Computed values

MgSn2GeO4, 2D form / LDA / maximum zone-centre phonon frequency ω_max of the modelled cell: 612.0 cm⁻¹